First-principles data

* AlSrBa2O (No. 123): DFT (LDA) energy of formation -1.39 eV per atom
* GaAl3N4 (C2/m): DFT-r2SCAN mean electron mass 0.40 electron masses